Computed values

Q: What does PBEsol give for CaIrGaMg intermetallic in R3m (remark: without LO-TO splitting)?
A: The highest Γ-point phonon frequency is 357 cm⁻¹.